DFT results

With PET-OMAD-S (machine-learned potential), we obtain for hexagonal BaMg6Ag3Au (P-6m2) a V/N of 22.0 Å³/atom.
With DFT-r2SCAN, we obtain for a neutral O interstitial in CaMg8Al4 (C2/m) (26-atom cell, from the pure elements) a formation energy of -5.08 eV.
With vdW-DF2, we obtain for a H_O center (next to 3 V) in monoclinic CaV2O5 (P21/m) (substituted fraction x = 1/20) a total spin moment per cell of 0.998 μB and a maximum spin magnetic moment on a single atom of 1.245 μB.
With DFT (LDA), we obtain for a neutral As vacancy in Al2BP2As (P3m1) (54-atom cell) (remark: doubtful: the moment doesn't fit the electron count, so bands are partly filled on this k-mesh) a theoretical maximum bandgap in the neighbourhood of the Fermi energy of 0.568 eV and a theoretical gap between the highest occupied and lowest unoccupied levels of 0.000 eV.
Calculations on the (101) face of L10 VIr (P4/mmm) (13.1 Å slab) with PET-OMat-S (machine-learned potential) yield a specific surface energy of 2.21 J/m².
Calculations on a sheet of MnTeMoO6 with DFT-r2SCAN yield a conduction band minimum below the vacuum level of 4.77 eV.
Calculations on the (11-20) face of hexagonal V4N2PAs (P-6m2) (6.0 Å slab) with DFT-r2SCAN yield an electron work function of 4.59 eV.
With DFT-HSE06, we obtain for the (100) face of orthorhombic Cd2HgTe3 (Cmc21) (13.8 Å slab) a theoretical lowest direct band-gap energy E_dir of 1.681 eV.
With DFT-r2SCAN, we obtain for the (11-20) face of rhombohedral Cr2GaC (R3m) (7.1 Å slab) (remark: doubtful) a theoretical band gap of 0.00 eV. As measured, bulk Cr2GaC (Cr2AlC type, P63/mmc) has a band gap of 0 eV (a metal, no gap).
Calculations on Sr2Pt2GaAl (Ibam) with PET-OMAD-S (machine-learned potential) yield a K0 of 55 GPa.
With PET-OMat-S (machine-learned potential), we obtain for Ta substituting for Y (14-fold site) in Y6NiIn2 (P-62m) (1 in 18) a substitution energy E_sub of 1.26 eV.
With DFT-r2SCAN, we obtain for the (11-20) face of rhombohedral CoPtNi5 (R3m) (3.8 Å slab) a DOS near EF (about ±0.2 eV) of 1.006 states/eV per atom, a spin polarization near EF of -66.02 % and a maximum spin magnetic moment on a single atom of 2.098 μB.
Calculations on a Te_Si center in hexagonal SiO2 (P6322) (substituted fraction x = 1/12) with DFT-HSE06 yield a substitution energy E_sub of 7.84 eV.
Calculations on the (010) face of orthorhombic HfTi2SiO8 (Imm2) (9.7 Å slab) with WC yield an ionisation energy of 6.98 eV.
With MACE-MPA-0 (machine-learned potential), we obtain for a neutral Ag_Sr center (4-fold site) in rhombohedral Sr3Ag2 (R-3) (30-atom simulation cell, Ag-rich chemical potentials) a formation energy of 0.44 eV.
With rVV10, we obtain for Ni substituting for Cr (site 2 of 2) in Cr2WMoC4 (Pmm2) (1 in 8) a DOS near EF (about ±0.4 eV) of 0.372 states/eV per atom.
With DFT-r2SCAN, we obtain for a neutral Mg_Pt center (next to 8 Mg and 6 Pt) in tetragonal Mg5IrPt4 (P4/mmm) (40-site supercell, all Δμ = 0 relative to the elemental phases) a formation energy of 1.64 eV.
Calculations on the (100) face of tetragonal MoB (4.7 Å slab) with HSE12s yield a theoretical band gap of 0.00 eV. As measured, bulk MoB (α, I41/amd) has a band gap of 0 eV (metallic, no gap).
With DFT-r2SCAN, we obtain for a P_Ge center (next to 1 Ge and 3 Sn) in trigonal Sn5Ge7 (P3) (substituted fraction x = 1/21) an a of 7.381 angstrom, a c-axis lattice parameter of 7.039 angstrom, an average of the 4 shortest interatomic distances from the doping site of 2.552 angstrom and a relative variation of the volume per atom of -0.287 %.
With DFT-r2SCAN, we obtain for a F_N center (site 4 of 4) in monoclinic ordered Hf0.125Zr0.875N (C2/m) (substituted fraction x = 1/24) a substitution energy E_sub of 0.45 eV.
Calculations on hexagonal Hf6PtP2 (P-62m) with OFR2 yield a DOS near EF (about ±0.2 eV) of 0.604 states/eV per atom.
With r²SCAN+SOC, we obtain for monoclinic Au4In (C2/m) a DOS near EF (about ±0.4 eV) of 0.291 states/eV per atom.
With HSE12, we obtain for BaRhCu2 (R3m) (remark: doubtful: the average over energy may be far from the value at the Fermi level itself, and can even change the other way) a DOS near EF (about ±0.4 eV) of 0.367 states/eV per atom.
With optB88-vdW, we obtain for monoclinic HfTiNbSi6 (Cm) a DOS near EF (about ±0.4 eV) of 0.624 states/eV per atom.